We ran rev-vdW-DF2 on Sb_As in As2GeTe4 (#166) (1-in-8 replacement) and found that its substitution energy E_sub is -0.20 eV.
When Cd_Al in AlCuPt2 (#123) (1-in-8 replacement) is calculated with r2SCAN meta-GGA, the substitution energy E_sub is 1.84 eV.
We ran MACE-MPA-0 (machine-learned potential) on Br substituting for S (site 2 of 4) in Y5S7 (C2/m) (1 in 21) and found that its substitution energy E_sub is 0.99 eV.
We ran WC on P_Te in AgGaHg2Te4 (#121) (1-in-16 replacement) (remark: doubtful: it includes the strain energy of another functional's geometry) and found that its substitution energy E_sub is 0.55 eV.
When Nb_Zr (8-fold site) in Ge4Zr5 (#193) (1-in-20 replacement) is calculated with r²SCAN+SOC, the substitution energy E_sub is 0.37 eV.
When Cu_Ni in MgNiSi3 (#12) (1-in-10 replacement) is calculated with HSE06 hybrid DFT, the substitution energy E_sub is 1.51 eV.
We ran DFT (PBEsol) on H_O (3-fold site) in Mg3O8V2 (#166) (1-in-32 replacement) and found that its substitution energy E_sub is 4.61 eV.
We ran PET-OMAD-S (machine-learned potential) on Sr_K in CK2N2 (#12) (1-in-14 replacement) and found that its substitution energy E_sub is -1.35 eV.